Simulation summary

r2SCAN meta-GGA run on scandium copper silicide (Sc2CuSi3) in Fmmm, Lu_Sc center (next to 2 Cu and 10 Si), on 1 of 12 sublattice sites finished: D(E) averaged from about 0.4 eV below to about 0.4 eV above EF = 0.324 states/eV per atom
DFT (PBEsol) run on intermetallic Ti2Mo in I4/mmm, Hf_Ti center, on 1 of 18 sublattice sites finished: substitution energy E_sub = 0.2 eV
DFT (PBEsol) run on strontium vanadium oxide (SrV3O8) in C2/m, (100) surface, 8.6-Å-thick slab finished: net magnetization = 0.1 μ_B/atom
DFT (PBEsol) run on ZrCd3 in Pm-3m, (111) surface, 10.0 Å film finished: specific surface energy = 1.2 J/m2
r2SCAN meta-GGA run on Mo2CoNi in I4/mmm, neutral Mo-on-Co antisite, 32-atom cell finished: D(E) averaged from about 0.4 eV below to about 0.4 eV above EF = 0.692 states/eV per atom, spin polarization ratio near the Fermi energy = 16.47 %, max. atomic spin moment ms = 1.459 Bohr magnetons
DFT (PBEsol) run on intermetallic RuPt in P4/mmm, (110) surface, 5.7-Å-thick slab finished: D(E) averaged from about 0.2 eV below to about 0.2 eV above EF = 1.367 states/eV per atom
HSE03 run on MgPb2S2Se in P3m1, (11-20) surface, 4.1-Å-thick slab finished: theoretical Eg = 2.9 eV
HSE06 hybrid DFT run on YSc3Rh4Te4 in P-43m finished: energy of mixing ΔE_mix (reference states: ScRhTe and YRhTe, both in space group F-43m) = 8.464 meV atom⁻¹
HSE06 hybrid DFT run on Mg3Cd3SeSTe4 in Cm finished: theoretical Eg = 2.0 eV
DFT (PBEsol) run on Cr3S4-type Co3Se4 finished: heat of formation = -0.3 eV/atom [experiment: Co0.75Se (alloy, γ): formation enthalpy = -71.4 kJ/mol (873 K result recalculated to 298 K with estimated heat capacity, isopiestic vapour pressure)]
DFT (PBEsol) run on intermetallic Pt2Pd7 in P-31m finished: D(E) averaged from about 0.2 eV below to about 0.2 eV above EF = 2.062 states/eV per atom, modulus of rigidity (Hill average) = 59.76 GPa, modulus of elasticity (Hill average) = 164.6 GPa, elastic modulus C11 = 321.4 GPa, elastic modulus C12 = 185.7 GPa, elastic modulus C13 = 166.8 GPa
r2SCAN meta-GGA run on intermetallic Fe6PdPt3Ni4 in P1 finished: volume per atom = 13 Å^3/atom
r2SCAN+D3(BJ)+SOC run on intermetallic Sc4Ag2CuAl in R-3m, Mg_Ag center, on 1 of 8 sublattice sites (remark: doubtful: it includes the strain energy of another functional's geometry) finished: substitution energy E_sub = 0.4 eV
DFT (PBEsol) run on ordered ScCo2Mg0.5Zn0.5 in Amm2 finished: bulk modulus K = 135 GPa
r2SCAN meta-GGA run on intermetallic Pt4Pd5Zn4 in I4/m finished: D(E) averaged from about 0.4 eV below to about 0.4 eV above EF = 0.609 states/eV per atom
HSE06 hybrid DFT run on molybdenum silicide (Mo2Si) in I4/mcm, V_Si⁰ center, in the silicon-rich limit, using a cell of 24 atoms (remark: doubtful: it includes the strain energy of another functional's geometry) finished: formation energy = 2.9 eV
DFT (PBEsol) run on intermetallic CrFeCoGa in F-43m, (110) surface, 8.0-Å-thick slab (remark: doubtful) finished: net magnetization = 0.2 μ_B/atom
DFT (PBEsol) run on intermetallic MgSc5Ir4 in P4/mmm, (110) surface, 4.4-Å-thick slab (remark: doubtful) finished: D(E) averaged from about 0.2 eV below to about 0.2 eV above EF = 0.679 states/eV per atom
TM run on Pt2NiZn in I4/mmm, (100) surface, 5.8 Å film (remark: doubtful) finished: work function Φ = 5.1 eV
optB88-vdW run on SnGe5Si8 in Cm, V_Si⁰ center (site 4 of 8), supercell size: 42 atoms (remark: doubtful) finished: total magnetic moment per cell = 0.242 Bohr magnetons, max. atomic spin moment ms = 0.042 Bohr magnetons
BEEF-vdW run on CaRuNiSi2 in I-4m2, (100) surface, 5.9 Å film finished: work function Φ = 4.4 eV
HSE03 run on titanium molybdenum selenide (TiMoSe4) in C2/m, 2D sheet, 2 layers thick finished: work function Φ = 5.9 eV
DFT (PBEsol) run on rhenium oxide (ReO3) in P6/mmm, (10-10) surface, 6.2-Å-thick slab finished: specific surface energy = 1.0 J/m2
HSE06 hybrid DFT run on intermetallic LuSn2, (001)-oriented slab, thickness of about 8 Å, with substitution of the outermost Lu by Y finished: theoretical Eg = 0.0 eV